First-principles data

Compound; System; Functional; Remark; Initial-state component of the N 1s binding energy shift with respect to N coordinated by 3 H atoms in gaseous NH₃ [eV]
amorphous SiO₂ with 4.1 Si-CH₃ groups/nm²; "N atom (in NO; bonded to O, and to C of the surface) of reacted NO (turned into CH3NO (with CH3 from the slab, on Si)), areal coverage of 0.69 per square nanometer"; r2SCAN ΔSCF on r2SCAN+rVV10 geometries; "not checked against measurements; one small patch, and a learned potential made the glass; other products may be lower; about the mean of a spin-split line"; 2.26